{"compound": "Zr2W2C3", "space_group": "Imm2", "method": "LDA", "density of states within about 0.2 eV of the Fermi level [states/eV per atom]": 0.458}
{"compound": "ZrZn2Sb", "space_group": "#119", "method": "PBEsol+SOC", "density of states within about 0.2 eV of the Fermi level [states/eV per atom]": 0.379, "mean Fermi velocity [10⁵ m/s]": 5.064}